[rVV10] Re2SSe3 (P-1), P substituting for Se (site 2 of 3), 1 in 18: substitution energy = 1.04 eV
[HSE06] zeta-Nb2O5, Y on the Nb site, 1/8 substitution (remark: doubtful: it includes the strain energy of another functional's geometry): substitution energy = 3.71 eV
[PET-OMat-S (machine-learned potential)] TiPd (P21/m): formation energy = -0.55 eV per atom
[r2SCAN] AsNO (Cc): bulk modulus = 45 GPa
[PBEsol] BaSb2B2O7 (R32), Hg on the B site, 1/6 substitution: substitution energy = 7.07 eV
[PBEsol] Zr6PdSe2, (10-10)-oriented slab, thickness ≈ 13 Å, indices referred to the ordered cell, Sn substituted for the outermost Zr: density of states within about 0.2 eV of the Fermi level = 0.604 states/eV per atom
[HSE12] In4Se3S (Pm), sheet, 1 layer (remark: doubtful): electron affinity = 3.98 eV
[HSE06] Co2TeO3Cl2, isolated sheet: electron affinity = 4.94 eV